trigonal Br1 Ir1 Te1 (space group P3m1) by r2SCAN => r2SCAN-calculated ε_inf 9.13